DFT results

| compound | space group | system | functional | remark | result |
|---|---|---|---|---|---|
| Mo(110), with half a layer of O in threefold hollows (2×1) | - | Cl atom (bonded to Al) of intact adsorbed AlCl3, coverage 0.89 per nm² | PBEsol ΔSCF on r²SCAN+rVV10 geometries | not checked against measurements; at best metastable, as a reacted form is lower | core-level Cl 2p3/2 binding-energy shift (relative to Cl bonded to Al in gaseous AlCl3, after adding the adsorbate-free surface's work function) -1.88 eV |
| amorphous indium gallium zinc oxide with an atomic ratio of In:Ga:Zn = 3:1:2 | - | O atom (bonded to 4 In; 3.46 Å from the defect) at an O vacancy (charge +2; the missing O was bonded to 3 In; nearest metals In at 2.1 Å, In at 2.2 Å, In at 2.6 Å, In at 2.7 Å and Zn at 3.6 Å) | r2SCAN meta-GGA | not checked against measurements; a learned potential made the glass; without the cell's charged background, about 0.2 eV higher per unit of positive charge; with the core hole its sign may differ | initial-state O 1s binding-energy shift (relative to its element's mean in the defect-free film) 0.58 eV; initial-state O 1s binding-energy shift (relative to the same atom without the defect) 0.24 eV |
| amorphous InGaZnO4 (cooled at 3 K/ps) | - | hydroxyl's O at interstitial H (charge -1; with two electrons trapped on metals) | r²SCAN ΔSCF | a learned potential made the glass; without the cell's charged background, about 0.2 eV higher per unit of positive charge; some sites may ionize in a larger cell; some sites aren't minima in HSE06; most sites include a lasting rearrangement of the glass; most sites are probably less stable than at charge +1 | core-level O 1s binding-energy shift (relative to its element's mean in the defect-free film, mean over 28 sites) 1.03 eV; core-level O 1s binding-energy shift (relative to its element's mean in the defect-free film, lowest of 28 sites) 0.02 eV; core-level O 1s binding-energy shift (relative to its element's mean in the defect-free film, highest of 28 sites) 2.14 eV; core-level O 1s binding-energy shift (relative to its element's mean in the defect-free film, mean over the 3 sites where it's bonded to 1 Ga and 1 Zn) 1.18 eV; core-level O 1s binding-energy shift (relative to its element's mean in the defect-free film, mean over the 3 sites where it's bonded to 2 In and 1 Zn) 1.34 eV; core-level O 1s binding-energy shift (relative to its element's mean in the defect-free film, mean over the 4 sites where it's bonded to 1 In and 1 Ga) 0.91 eV |
| the second transition state in the aqueous cleavage of the Si-N bond of SiH-NH at a corner of the cage Si4(NH)6, whose other corners bear H (a cluster model of silicon nitride) by HF with H3O⁺ | - | 3 further explicit waters, etchant at 1 mol/L, its parts already together, associative path; at this point: Si-N breaks | B3LYP-D4/C-PCM | - | Si-N distance (bond to the leaving group) 2.464 Å; magnitude of the imaginary frequency 109 cm-1 |
| amorphous HfO2 with 6.7 OH per nm² | - | reaction O-H* + BuCHCH2 → O-(BuCHCH2·H)* (BuCHCH2 = 1-hexene), 1.19 nm² cell, gas at 10 Pa | transition-state theory on HSE06-D3(BJ)//r²SCAN+rVV10 | r2SCAN+rVV10 missed its lab check on sticking probabilities; one patch of a glass that a learned potential made | Arrhenius activation energy of the reaction from the adsorbed state (250 °C) 1.87 eV; log10 of the rate constant of the reaction from the adsorbed state in s⁻¹ (250 °C) -7.8; log10 of the forward rate per site in s⁻¹, ignoring the reverse reaction (250 °C) -11.4 |
| polar orthorhombic (Pca21) Hf0.5Zr0.5O2 with La on 12.5% of the cation sites, Si on 6.25% of the cation sites and compensating vacancies on 3.12% of the O sites | - | stress-free, one quasi-random Hf13Zr13La4Si2O62 cell | r2SCAN meta-GGA | not checked against measurements; the polar phase is strongly distorted | Hill bulk modulus 164 GPa; Hill shear modulus 64 GPa |
| AuGeLi2 | No. 216 | after r2SCAN structural relaxation | r²SCAN+SOC + Boltzmann transport with a constant mean free path | the same calculation in r2SCAN missed its lab check | ordinary weak-field Hall coefficient at 295 K (negative if electron-like) 2.15 ×10⁻¹⁰ m³/C |
| ordered Hf0.5Zr0.5O2 | No. 2 | Na_Hf, alloy with an ordered atomic arrangement | r2SCAN meta-GGA | this charge state isn't settled | distance from the Na atom to its nearest neighbour, O (charge +1) 2.05 Å; displacement of the Na atom from the lattice site (charge +1) 0.68 Å; distance from the Na atom to its nearest neighbour, O (charge -1) 2.20 Å; displacement of the Na atom from the lattice site (charge -1) 0.16 Å; distance from the Na atom to its nearest neighbour, O (charge -2) 2.20 Å; displacement of the Na atom from the lattice site (charge -2) 0.06 Å |